Calculations on HfNi on amorphous SiO2 with DFT (r2SCAN) (remark: a learned potential made the glass) yield an effective work function of 3.758 eV and a work function of the parted electrode of 3.691 eV.